Calculated properties

monoclinic Bi1 O4 Pt1 (space group #10) was studied in r2SCAN+rVV10, where its atomic volume equals 12.9 A^3/atom.

monoclinic Al1 Fe3 Pt8 (space group #10) was studied in r2SCAN, where its atomic volume equals 14.5 A^3/atom.

Within r2SCAN, monoclinic Au5 Sr1 Ti3 (space group #11) is found to have an atomic volume of 20.1 A^3/atom.

tetragonal N1 Ni1 Ti5 (space group #129) was studied in r2SCAN, where its atomic volume equals 13.9 A^3/atom.